DFT results

Within SevenNet-l3i5 (machine-learned potential), OsRb2O2F4 (space group C2/m) is found to have a ΔEf of -2.1 eV/atom. Within DFT (r2SCAN), Hg4ZnMgSe4Te2 (space group Cm) is found to have a ΔEf of -0.5 eV/atom. Within DFT (LDA), InAlZnTi3 (space group I4/mmm) is found to have a ΔEf of -0.3 eV/atom. CdNaKSe2 (space group I-4m2) was studied in DFT (r2SCAN), where its ΔEf equals -1.1 eV/atom. Within mBEEF, SnK2H6 (space group Fm-3m) is found to have a ΔEf of -0.1 eV/atom. GaCuNiRu (space group F-43m) was studied in DFT-PBEsol, where its ΔEf equals -0.1 eV/atom. TaLaN2S (space group P4mm) was studied in DFT-PBEsol, where its ΔEf equals -1.6 eV/atom. K3SeO4H (space group P-43m) was studied in r2SCAN+D4, where its ΔEf equals -1.3 eV/atom. Within optB88-vdW, ZnPdRhCd (space group F-43m) is found to have a ΔEf of -0.3 eV/atom. Within DFT (LDA), HgTa5 (space group P4/mmm) is found to have a ΔEf of 0.2 eV/atom. Within DFT-PBEsol, HgMg3Te4 (space group Amm2) is found to have a ΔEf of -0.6 eV/atom. Within SevenNet-l3i5 (machine-learned potential), BaRh2Sb2 (space group I4/mmm) (remark: doubtful: it relaxed to a cell whose proportions differ from the given one's by over 8%) is found to have a ΔEf of -0.7 eV/atom. Within RPA@r2SCAN, Ta2TiC3 (space group Immm) is found to have a ΔEf of -0.8 eV/atom. Pd5ScS (space group P4/mmm) was studied in hybrid DFT (HSE06), where its ΔEf equals -0.8 eV/atom. Within DFT (LDA), LaRbSe2 (space group R-3m) is found to have a ΔEf of -1.8 eV/atom. NiCoFe4B4 (space group C2/m) was studied in DFT (r2SCAN), where its ΔEf equals -0.2 eV/atom. Nb4Si3GeS4 (space group I-42m) was studied in SCAN (remark: doubtful: it includes the strain energy of another functional's geometry), where its ΔEf equals -0.7 eV/atom. Within hybrid DFT (HSE06), ZnPd2Nb (space group I4/mmm) is found to have a ΔEf of -0.4 eV/atom. Cs6OTe2 (space group Fm-3m) was studied in N12, where its ΔEf equals -0.9 eV/atom. Au4HfY (space group P4/mmm) was studied in r2SCAN+SOC, where its ΔEf equals -0.8 eV/atom. BaPtAuGe2 (space group I-4m2) was studied in DFT-PBEsol, where its ΔEf equals -0.6 eV/atom. Sc2SeO (space group R-3m) was studied in hybrid DFT (HSE06), where its ΔEf equals -2.2 eV/atom. AlCsH2 (space group Cmcm) was studied in WC, where its ΔEf equals -0.3 eV/atom. Within optB86b-vdW, ordered In0.375Ga0.625Sb (space group I-4m2) (remark: doubtful: it includes the strain energy of another functional's geometry) is found to have a ΔEf of -0.1 eV/atom. HgSbAs (space group R3m) was studied in RPA@r2SCAN (remark: doubtful: it includes the strain energy of another functional's geometry), where its ΔEf equals 0.1 eV/atom. Ga3In2As4P (space group I-4m2) was studied in DFT-PBEsol, where its ΔEf equals -0.3 eV/atom. CdK4As2 (space group R-3m) was studied in PBEsol+D3, where its ΔEf equals -0.4 eV/atom. Within DFT-PBEsol, Ga2Zn2CaN4 (space group Cm) is found to have a ΔEf of -0.4 eV/atom. Within DFT (r2SCAN), HgZnSe2 (space group Pmc21) is found to have a ΔEf of -0.5 eV/atom. HgBeS2 (space group R3m) was studied in DFT (LDA), where its ΔEf equals -0.6 eV/atom. TiAuZn2 (space group P4/mmm) was studied in DFT (r2SCAN), where its ΔEf equals -0.3 eV/atom. GaGe (space group Cm) was studied in DFT (r2SCAN), where its ΔEf equals 0.1 eV/atom.